DFT results

MgCoF6 in R-3 by r2SCAN+U → modulus of rigidity (G) 39 GPa, modulus of elasticity 88 GPa
orthorhombic CaSiSr in Pnma, no. 62 by r2SCAN+U → density ρ 2.85 g/cc, formation energy ΔE<sub>cp</sub> relative to the most competing phases -19 meV/atom
tetragonal Cd<sub>2</sub>CuGaTe<sub>4</sub> in I-4, no. 82 by r²SCAN → density ρ 5.82 g/cc, formation energy ΔE<sub>cp</sub> relative to the most competing phases 13 meV/atom, atomization energy per atom 2.69 eV per atom
orthorhombic GaSi<sub>2</sub>Y<sub>6</sub> in Immm, no. 71 by r2SCAN, with independent particles → optical constant k of the film at 193 nm 2.01, film refractive index at 193 nm 1.29
tetragonal ordered Mg<sub>0.25</sub>Cd<sub>0.75</sub>Se in I-42m, no. 121, (001) facet by r2SCAN+rVV10 → surface energy 0.60 J m⁻²
monoclinic CsO<sub>3</sub> in P2<sub>1</sub>/c, no. 14 by r²SCAN → volume 20.5 Å^3/atom
monoclinic Hf<sub>4</sub>NO in P2<sub>1</sub>/c, no. 14 by r²SCAN → enthalpy of formation -1.62 eV per atom
Na6Cu9(PO4)8 in P-1 by r2SCAN+U → enthalpy of formation -2.00 eV per atom
tetragonal Fe<sub>4</sub>Pt in I4/m, no. 87 by r²SCAN → enthalpy of formation -0.17 eV per atom
hexagonal B<sub>4</sub>ScY in P6/mmm, no. 191 by r²SCAN → density ρ 4.43 g/cc, formation energy ΔE<sub>cp</sub> relative to the most competing phases 14 meV/atom, atomization energy per atom 6.24 eV per atom, DOS at the Fermi level 0.29 per eV per atom
monoclinic Cu<sub>4</sub>FeGe<sub>2</sub>S<sub>7</sub> in C2, no. 5, (31-1) facet by r²SCAN (remark: may be polar) → surface energy 0.53 J m⁻²
rhombohedral CNTh<sub>2</sub> in R-3m, no. 166, (10-17) facet by r²SCAN → surface energy 1.17 J m⁻²
CaPtGe2 in Immm by r²SCAN → density ρ 8.03 g/cc, formation energy ΔE<sub>cp</sub> relative to the most competing phases -22 meV/atom, atomization energy per atom 4.66 eV per atom, DOS at the Fermi level 0.29 per eV per atom
trigonal NTa<sub>2</sub> in P-3m1, no. 164 by r²SCAN → calculated energy band gap 0.00 eV; vs expt.: NTa2 (hexagonal, P63/mmc): band gap 0 eV (metallic, no gap)
rhombohedral GaInO<sub>4</sub>Zn in R3m, no. 160 by r2SCANh → enthalpy of formation -1.90 eV per atom
rhombohedral N<sub>2</sub>ScTi in R-3m, no. 166, gap: HSE06 by PBEsol, with independent particles → thickness for OD 3 at 193 nm 52 nm, film refractive index at 193 nm 2.33, optical constant k of the film at 193 nm 1.99